Compound, System, Theory, Remark, Quadrupole coupling C_Q of ¹⁷O [MHz]
a-InGaZnO4 (cooling rate 3 K/ps), "O atom (bonded to 3 In and 1 Ga; 3.02 Å from the defect) at interstitial H (charge -1; as a hydroxyl; nearest metals In at 2.5 Å, In at 2.5 Å, In at 2.7 Å, Zn at 2.8 Å and Zn at 2.8 Å)", HSE06 on r2SCAN geometries, "such values missed their lab check; a learned potential made the glass; it may ionize in a larger cell; metals trap two of the electrons, and in HSE06 such forms are almost never as stable as charge +1; includes a lasting rearrangement of the glass", -2.59